PBEsol ΔSCF on r2SCAN+rVV10 geometries run on hydroxylated monoclinic HfO2(001), with 7.6 bridging OH per nm², C atom (in C5H7O2; bonded to O and 2 C; one of 2 alike) of reacted acetylacetone (enol) (split into C5H7O2 (on Hf) and H (on O)), coverage 0.95 per nm² (remark: its lab check passed, but had no case like this; other products may be lower) finished: C 1s XPS peak position on a binding-energy scale zeroed at the adsorbate-free surface's vacuum level and calibrated with one measured line = 291.79 eV